First-principles data

Ca3Ag4Al7 (P-1), neutral Ag-on-Al antisite (6-fold site), 28-atom cell, from the pure elements
functional: DFT-PBEsol
formation enthalpy: 0.05 eV

tetragonal GaAl2AsSb2 (I-4m2)
functional: DFT-PBEsol
orientationally averaged effective hole mass (harmonic average): 0.114 m_0
G_H: 32.64 GPa
VRH Young's modulus: 82.53 GPa
C11: 109.0 GPa
C12: 24.27 GPa

MgZn5S3Te3 (P3m1)
functional: DFT-HSE06
calculated largest gap near E_F: 1.433 eV
calculated energy gap between occupied and unoccupied states: 1.433 eV

hexagonal calcium nitride chloride (P63/mmc), neutral chlorine antisite on the nitrogen site, 32-atom cell, from the pure elements
functional: DFT-PBEsol
formation enthalpy: 0.96 eV

hexagonal ScAl2 (P63/mmc), (10-10) surface plane, 13.8 Å film
functional: HISS
remark: doubtful: it includes the strain energy of another functional's geometry
specific surface energy: 1.44 J m-2

MoSi5C6 (P3m1), Sb substituting for Si (site 4 of 5), 1 in 20
functional: r2SCAN+SOC
ΔE_sub: 4.01 eV

monoclinic Hf2S3Se (Pm), atomically thin sheet, 2 layers
functional: optB88-vdW
orientationally averaged effective hole mass (harmonic average): 0.235 m_0

NbRh3 (Pm-3m)
functional: DFT-PBEsol
electronic DOS in a window of about ±0.4 eV centered on the Fermi energy: 0.610 states/eV per atom

tetragonal Ti4NbGa3 (I4/mmm), aluminum-for-gallium substitution (14-fold site), 1 in 12
functional: DFT-r2SCAN
unit cell dimension a: 4.403 Å
c-axis lattice parameter: 13.19 Å
average distance from the dopant site to its 14 nearest neighbors: 2.944 Å
relative variation of the volume per atom: 0.188 %

tetragonal Mg4ZrZn5 (P4/mmm), (110) surface plane, 6.8 Å film
functional: DFT-PBEsol
specific surface energy: 1.04 J m-2

rhombohedral KCd2Zn2As3 (R-3m), (11-20) surface plane, 4.2 Å film
functional: DFT-r2SCAN
specific surface energy: 0.43 J m-2

hexagonal LaNiGa (P63/mmc), (11-20) surface plane, 8.5 Å film
functional: DFT (LDA)
work function: 3.80 eV

IrPtGe2 (P21/m), (001) surface, 12.4 Å film
functional: PET-OMat-S (machine-learned potential)
specific surface energy: 1.15 J m-2

tetragonal YRuSi (P4/nmm)
functional: DFT-PBEsol
minimum optical phonon frequency ω_min at the Γ point (imaginary modes negative): 130.6 cm^-1

trigonal Ta2V2CN3 (P3m1), (11-20) surface plane, 6.2 Å film
functional: DFT-HSE06
work function: 4.12 eV

monoclinic Mo2ReSe6 (Cm)
functional: r2SCAN+D3(BJ)
unit cell dimension a: 17.32 Å
cell parameter along the b axis: 3.291 Å
c-axis lattice parameter: 6.718 Å
mass per unit volume: 7.705 g cm⁻³
mean nearest-neighbour distance: 2.501 Å
cell angle beta (conventional cell): 106.5 deg

Sr2HfZrO6 (P4/m)
functional: DFT-r2SCAN
calculated VBM–CBM gap: 4.00 eV

tetragonal KAuTe2 (P4/mbm), (100) surface plane, 12.1 Å film
functional: DFT (LDA)
E_vac − E_CBM: 4.49 eV

orthorhombic B2NP (Pmc21)
functional: DFT-PBEsol
orientationally averaged effective hole mass (harmonic average): 0.267 m_0
G_H: 217.0 GPa
VRH Young's modulus: 497.9 GPa
ν_H: 0.147
H_V (empirical estimate): 32.77 GPa

rhombohedral Hf2GaC (R3m), tin-for-gallium substitution, 1 in 7
functional: DFT-HSE06
electronic DOS in a window of about ±0.4 eV centered on the Fermi energy: 0.261 states/eV per atom

alpha-GeSe (Pnma), Co substituting for Ge, 1 in 16
functional: DFT-HSE06
calculated largest gap near E_F: 1.437 eV
calculated energy gap between occupied and unoccupied states: 1.437 eV
net spin magnetic moment per cell: 3 μ_B
max. atomic spin moment m_s: 2.529 μ_B
lab value: undoped GeSe (orthorhombic, Pnma): band gap = 1.16 eV

antifluorite potassium hexabromoiridate, neutral potassium self-interstitial, 36-atom cell
functional: DFT-PBEsol
electronic DOS in a window of about ±0.4 eV centered on the Fermi energy: 0.654 states/eV per atom

orthorhombic LaZn2In (Pmma), (001) surface plane, 15.3 Å film
functional: DFT-HSE06
remark: doubtful: it includes the strain energy of another functional's geometry
specific surface energy: 0.65 J m-2

trigonal LaAl2C2 (P-3m1), neutral vacant lanthanum site, 30-atom cell, from the pure elements
functional: DFT-PBEsol
formation enthalpy: 3.12 eV

tetragonal Ti4Zn (I4/mmm), neutral titanium antisite on the zinc site, 25-atom cell
functional: HSE12s
electronic DOS in a window of about ±0.4 eV centered on the Fermi energy: 0.919 states/eV per atom

orthorhombic Ag3In (Pmmn), (100) surface plane, 4.7 Å film
functional: DFT (LDA)
remark: doubtful: it includes the strain energy of another functional's geometry
specific surface energy: 1.01 J m-2

orthorhombic HfNbTi2O8 (Pmm2), phosphorus-for-oxygen substitution (site 8 of 8), 1 in 16
functional: DFT-HSE06
ΔE_sub: 5.48 eV

monoclinic Y6P5As (C2/m)
functional: DFT-HSE06
electronic DOS in a window of about ±0.4 eV centered on the Fermi energy: 0.062 states/eV per atom

rhombohedral NiAgCu3 (R3m), (11-20) surface plane, 5.2 Å film
functional: DFT-PBEsol
specific surface energy: 1.71 J m-2

triclinic Cd2SnSe2S2 (P1)
functional: HLE16
orientationally averaged effective hole mass (harmonic average): 0.711 m_0

triclinic AgGaP2SeS5 (P1)
functional: r2SCAN+D3(BJ)
mean atomic volume: 20.8 Å^3/atom

LiYS2 (I41/amd), neutral Y-on-Li antisite, 32-atom cell
functional: DFT-r2SCAN
remark: doubtful: the moment doesn't fit the electron count, so bands are partly filled on this k-mesh
net spin magnetic moment per cell: 1.037 μ_B
max. atomic spin moment m_s: 0.111 μ_B